Computed values

r²SCAN+rVV10 gives Sn2TeSe (R3m, No. 160) a cell volume per atom of 30 A^3/atom.

r²SCAN+rVV10 gives LiAgCdAl2S5 (C222) a K0 of 59 GPa.

HSE06+D3 predicts that Mo2O9S (P-1, No. 2) has a net magnetic moment μ of 0.0 μB/atom.

RPBE gives the (010) facet of Th2YGeSi4 (Cmcm, No. 63) a ΔE_ads of undissociated N2 at the RPBE level of -0.26 eV.